Simulation summary

When In2H2O2SeS (No. 6) is calculated with DFT (PBEsol), the volume is 16.2 Å³/atom.
When CaMg2N2O8 (No. 147) is calculated with r2SCAN+rVV10, the mean electron effective mass is 0.58 m_e.
When Cd3Zn3S4Se2 (No. 156) is calculated with Stillinger-Weber (force field), the bulk modulus is 70 GPa.
When gallium indium nitride (GaIn4N5) (No. 119) is calculated with r2SCAN meta-GGA, the volume is 14.7 Å³/atom.
We ran optB86b-vdW+U on chalcopyrite copper aluminum ditelluride (-1.6% (001) biaxial strain) and found that its volume is 27.3 Å³/atom.
We ran HISS on Nb2GaSb3 (P-4m2) and found that its calculated band gap is 0.00 eV.
When tantalum arsenide (TaAs) (No. 109) (pressure: 4 GPa) is calculated with DFT-LDA, the volume is 16.3 Å³/atom.
We ran MACE-MPA-0+D3(BJ) (machine-learned potential) on potassium magnesium antimonide (KMg4Sb3) (No. 166) (+3% (0001) biaxial strain) and found that its energy relative to the unstrained cell is 11.28 meV/atom and its mean in-plane stress, positive in tension is 2.006 GPa.